Computed values

HSE06 (partly with r²SCAN force constants) + T-matrix and Boltzmann transport run on 4H-SiC [P63mc], Mo on C's site, 4H polytype, hexagonal (h) C site, neutral, Mo relaxed off the site, like an interstitial beside a vacancy, 1e20 defects/cm³, averaged over directions (remark: the same calculation in r2SCAN missed its lab check; from a small supercell, whose images affect the defect strongly) finished: lattice contribution to thermal conductivity at 300 K including boundary scattering with Lb = 20 nm = 21.1 W m-1 K-1, lattice contribution to thermal conductivity at 300 K including boundary scattering with Lb = 100 nm = 38.1 W m-1 K-1, lattice contribution to thermal conductivity at 300 K including boundary scattering with Lb = 1000 nm = 62.1 W m-1 K-1
PBEsol (partly with r²SCAN force constants) + T-matrix and Boltzmann transport run on wurtzite AlN [P63mc], B on Al's site, neutral, 1e20 defects/cm³, averaged over directions (remark: the same calculation in r2SCAN missed its lab check) finished: κ_lat at 300 K with the defects modeled as pure mass disorder = 269 W m-1 K-1, lattice thermal conductivity at 300 K with defect scattering from force-constant changes only = 243 W m-1 K-1
r²SCAN + T-matrix and Boltzmann transport run on ZnInGaO4 [R3m], S on O's site, ordered model, (1 Ga + 3 Zn)-coordinated O site, neutral, 1e20 defects/cm³, averaged over directions (remark: this method missed its lab check; the real, disordered material conducts heat much less well) finished: κ_lat at 300 K with the defects modeled as pure mass disorder = 24.6 W m-1 K-1, lattice thermal conductivity at 300 K with defect scattering from force-constant changes only = 22.1 W m-1 K-1